Simulation summary

compound & system & functional & remark & bond length Hf-H [Å] & shortest bond length Hf-O [Å] & longest bond length Hf-O [Å] \\
\hline
pristine ($\bar{1}$11) facet of m-HfO$_2$ & surface Hf atom (bonded to H and 6 O; 0.9 Å below the adsorbate-free surface's top heavy atom; one of 2 alike) beside intact adsorbed SiH4, adsorbate coverage of 0.76 per nm² & r2SCAN+rVV10 & at best metastable, as a reacted form is lower & 2.03 & 2.06 & 2.21 \\